Computed values

wurtzite Al$_{0.67}$Sc$_{0.33}$N(0001) film sandwiched between two Pt(111) electrodes under short-circuit boundary conditions, 8 cation planes thick, ordered alloy with zigzag chains of the rarer cation, fcc Pt strained to fit the film, abrupt single-domain model, with 2/3 N added for each outermost cation at its top interface by TASK on r²SCAN+rVV10 geometries (remark: not checked against measurements; an electrode reconstructed) → difference between the polarities in the two interfaces' mean electron barrier (polarized up minus down) -0.23 eV